Crystal & System & Theory & Remark & Standard Gibbs energy change at 25 °C [kJ/mol] \\
\hline
the aqueous conversion of [MoF2(OH)3(H2O)]⁻ (distorted octahedral, triplet) to [MoF2(OH)3]⁻ (trigonal bipyramidal, triplet) & balanced by liquid water & ωB97M-V/SMD//B3LYP-D4 with no outer waters & not checked against measurements & -9.7 \\
aqueous conversion of [Ni(C7H4O3)(H2O)4] (octahedral, triplet, ligand bound by 1 carboxyl O and 1 phenolic O) to [Ni(C7H5O3)(OH)(H2O)4] (octahedral, triplet, ligand bound by 1 carboxyl O, protonated at phenolic O) & balanced by liquid water; ligand, in any protonation state: salicylate & PBE0-D3(BJ)/SMD//B3LYP-D4 with no outer waters & not checked against measurements & 26.7 \\
aqueous conversion of [Ga(C3H2O4)2(H2O)2]⁻ (octahedral, singlet, ligand bound by 4 carboxyl O) to [Ga(C3H2O4)(C3H3O4)(OH)(H2O)2]⁻ (octahedral, singlet, ligand bound by 3 carboxyl O, protonated at carboxyl O) & balanced by liquid water; ligand, in any protonation state: malonate & r²SCAN-D4/SMD//B3LYP-D4 with no outer waters & not checked against measurements & 26.1 \\
aqueous conversion of [NbO(O2)(OH)3(H2O)]²⁻ (distorted pentagonal bipyramidal, singlet, ligand bound by 2 O) to [Nb(O2)(OH)5]²⁻ (pentagonal bipyramidal, singlet, ligand bound by 2 O) & balanced by liquid water; ligand, in any protonation state: peroxide & LC-ωPBE-D3(BJ)/SMD//B3LYP-D4 with no outer waters & not checked against measurements & 2.9 \\
aqueous conversion of [Pb(OH)2(H2O)2] (distorted seesaw, singlet) to [Pb(OH)2(H2O)] (trigonal pyramidal, singlet) & any H2O consumed or released counted as liquid water & r²SCAN-D4/SMD//B3LYP-D4 with no outer waters & not checked against measurements & -4.4 \\
aqueous conversion of [InCl2(H2O)4]⁺ (octahedral, singlet) to [InCl2(H2O)5]⁺ (pentagonal bipyramidal, singlet) & any H2O consumed or released counted as liquid water & PBE0-D3(BJ)/SMD//B3LYP-D4 with no outer waters & not checked against measurements & 25.9 \\
aqueous conversion of [SnF3(OH)(H2O)2] (octahedral, singlet) to [SnF3(OH)(H2O)3] (pentagonal bipyramidal, singlet) & any H2O consumed or released counted as liquid water & r²SCAN-D4/SMD//B3LYP-D4 with no outer waters & not checked against measurements & 24.1 \\
the aqueous conversion of [Ti(H3SiO4)(OH)5]²⁻ (octahedral, singlet, ligand bound by 1 O, protonated at O ×3) to [TiO(H2SiO4)(OH)2]²⁻ (tetrahedral, singlet, ligand bound by 1 O, protonated at O ×2) & balanced by liquid water; ligand, in any protonation state: silicate & PBE0-D3(BJ)/SMD//B3LYP-D4 with no outer waters & not checked against measurements & -15.8 \\